Computed values

Crystal	Symmetry	Case	Method	Formation enthalpy [eV]
IrAsTe	P2$_1$3, #198	neutral Ir on the Te site ($\mathrm{Ir_{Te}}$), 48-atom supercell, referenced to the pure elements	DFT-r2SCAN	3.31
TiHfN	P3m1, #156	neutral vacant Hf site ($\mathrm{Va_{Hf}}$), 27-atom supercell, referenced to the pure elements	DFT-PBEsol	3.63
Ga$_2$Sc$_4$CN	P-3m1, #164	neutral Ga on the Sc site ($\mathrm{Ga_{Sc}}$) (next to 3 C), 32-atom supercell, referenced to the pure elements	DFT-r2SCAN	1.91
NbMoNi2Al4	P-4m2	neutral Al vacancy (next to 4 Al, 4 Nb and 4 Ni), 32-atom cell, from the pure elements	SevenNet-0 (machine-learned potential)	1.80